First-principles data

* ordered Sc0.5In0.5N [Pmm2], neutral Sc(In) (site 1 of 3), 24-atom cell, from the pure elements: MACE-MPA-0 (machine-learned potential) formation energy -4.53 eV
* C2 Si1 V1 [P3m1], neutral Si(C) (next to 4 V), 32-atom cell, from the pure elements: LAK (remark: doubtful: it includes the strain energy of another functional's geometry) formation energy 3.32 eV
* Nb1 O4 V1 [Imm2], neutral O(i), 24-atom cell, from the pure elements: r2SCAN (remark: doubtful: it includes the strain energy of another functional's geometry) formation energy -0.60 eV
* ordered WSe1.5Te0.5 [P-3m1], neutral Te(W) (next to 6 Se), 36-atom cell, from the pure elements: rev-vdW-DF2 formation energy 4.50 eV